First-principles data

r2SCAN meta-GGA gives SnZnO$_{2}$ in P4mm, no. 99 (remark: doubtful: it includes the strain energy of another functional's geometry) a formation energy from the elements of -1.29 eV atom⁻¹.
DFT (PBE) gives Al$_{2}$NP in R-3m, no. 166 a formation energy from the elements of -0.43 eV atom⁻¹.
DFT (PBEsol) predicts that Pb$_{2}$Ba$_{3}$ in P4$_{3}$2$_{1}$2, no. 96 has a formation energy from the elements of -0.61 eV atom⁻¹.
DFT (PBE) predicts that RuTiBa$_{2}$O$_{6}$ in P4/mmm, no. 123 has a formation energy from the elements of -2.46 eV atom⁻¹.
rev-vdW-DF2 gives 1T-iron(II) chloride (relaxed from the octahedral 1T phase) a formation energy from the elements of -0.84 eV atom⁻¹. Experimentally, FeCl2 (R-3m) has a formation enthalpy of -341.2 kJ/mol (298 K).
PET-OMAD-S (machine-learned potential) predicts that W$_{3}$NbTe$_{8}$ in Pm, no. 6 (remark: doubtful: it includes the strain energy of another functional's geometry) has a formation energy from the elements of -0.16 eV atom⁻¹.
PET-OMat-S (machine-learned potential) gives Ir$_{3}$Ru$_{4}$ in R-3m, no. 166 a formation energy from the elements of 0.01 eV atom⁻¹.
DFT-LDA gives ordered Si$_{0.5}$Sn$_{0.5}$ in Fm-3m, no. 225 a formation energy from the elements of 0.34 eV atom⁻¹.
r2SCAN meta-GGA predicts that Ga$_{2}$In$_{4}$SbAs$_{5}$ in C2, no. 5 (remark: doubtful: it includes the strain energy of another functional's geometry) has a formation energy from the elements of -0.36 eV atom⁻¹.
DFT (PBEsol) gives Ru$_{2}$CaSrO$_{6}$ in I-42m, no. 121 (remark: doubtful: it includes the strain energy of another functional's geometry) a formation energy from the elements of -1.89 eV atom⁻¹.
MACE-MPA-0 (machine-learned potential) gives CoAl (cobalt monoaluminide) in P3m1, no. 156 a formation energy from the elements of -0.07 eV atom⁻¹. When CoAl (Pm-3m) is measured, the formation enthalpy is -26.4 kcal/mol, or -0.572 eV/atom (298 K).
r2SCAN meta-GGA gives NbIr$_{2}$VO$_{8}$ in Pm, no. 6 (remark: doubtful: it includes the strain energy of another functional's geometry) a formation energy from the elements of -1.88 eV atom⁻¹.
DFT-LDA predicts that ordered CdSe$_{0.25}$Te$_{0.75}$ in R-3m, no. 166 has a formation energy from the elements of -0.29 eV atom⁻¹.
DFT (PBE) gives W$_{2}$Nb$_{2}$CN in P4mm, no. 99 (remark: doubtful: it includes the strain energy of another functional's geometry) a formation energy from the elements of -0.54 eV atom⁻¹.
DFT (PBE) predicts that Cr$_{2}$ScC$_{2}$ in Fddd, no. 70 has a formation energy from the elements of -0.26 eV atom⁻¹.
PBE+D3(BJ) predicts that ordered AlP$_{0.5}$As$_{0.5}$ in R3m, no. 160 (remark: doubtful: it includes the strain energy of another functional's geometry) has a formation energy from the elements of -0.49 eV atom⁻¹.